{"formula": "non-crystalline InGaZnO4 formed by cooling at 270 kelvin per picosecond", "case": "Zn atom (neighbours O at 1.90, 2.01 and 2.06 Å; nearest metal Ga at 2.78 Å; 1.9 Å from the defect) at an O vacancy (charge +1; the missing O was bonded to 1 In and 3 Zn; nearest metals In at 1.6 Å, Zn at 1.9 Å, Zn at 2.3 Å, Zn at 2.4 Å and Ga at 3.6 Å)", "xc": "DFT (r2SCAN)", "remark": "a learned potential made the glass; this form is never the stable one in HSE06", "integrated s spin density within the atom's PAW sphere [electrons]": 0.031, "on-site p spin magnetisation within the PAW radius [electrons]": 0.034, "on-site d spin population (PAW sphere) [electrons]": 0.007}